formula, system, theory, remark, net Mo GPC at 100 °C [atoms/nm²], net Mo GPC at 200 °C [atoms/nm²], net Mo GPC at 300 °C [atoms/nm²], net Mo GPC at 400 °C [atoms/nm²]
"ABC-type thermal ALD of Mo on Mo(110) (A = Mo(PF3)6, B = O2, C = NH3)", "doses: 10 Pa for 2 s then 100 Pa for 10 s then 100 Pa for 10 s, with 5 s purges", a mean-field microkinetic model on optB88-vdW//rev-vdW-DF2 (worse than guessing on published processes), "this model missed its lab check; saturation is unsure, as dense layers rebuild the surface; no growth of Mo, with solid MoO2 favoured; that may be false, as this functional puts deposition too far uphill", 0.00, 0.00, 0.00, 0.00